HSE06 + SOC predicts that p-type transport in monoclinic double perovskite Sr$_2$InNbO$_6$ has a Seebeck coefficient at 900 K (doping 1e+18 per cm³) of 879 μV/K, a Seebeck coefficient at 900 K (doping 1e+19 per cm³) of 681 μV/K, a Seebeck coefficient at 900 K (doping 1e+20 per cm³) of 483 μV/K and a Seebeck coefficient at 900 K (doping 1e+21 per cm³) of 286 μV/K.